DFT results

compound & symmetry & system & method & result & measured \\
\hline
GaO & P4$_2$/m & - & DD-r²SCANH with spin-orbit coupling & excess of the least direct gap over the band gap by DD-r2SCANH 0.36 eV & - \\
Pd$_3$Fe & P6$_3$/mmc & - & r²SCAN & largest atomic moment 3.55 μB; magnetisation 0.87 T; size of the spin polarisation at Fermi level 41 %; lead of parallel spins over the best other order 87 meV per magnetic atom & Pd3Fe (AuCu3 type, Pm-3m): ordered moment = 2.73 μB (for Fe, literature value, atomic order possibly incomplete); Pd3Fe (Cu3Au type, Pm-3m): saturation moment per atom = 1.06 μB (300 K) \\
BSb & F-43m & - & HSEsol & calculated band gap 1.17 eV & - \\
Ga$_2$Te$_5$ & P4/nnc & temperature: 600, bands: hse06, carriers: holes, doping: 19 & r²SCAN's bands fitted to HSE06's (with spin-orbit coupling) & band gap of the bands used, in HSE06 with spin-orbit coupling 0.94 eV & - \\